DFT results

CdMgTeS in P3m1 by r²SCAN+rVV10 -> bulk modulus K 47 GPa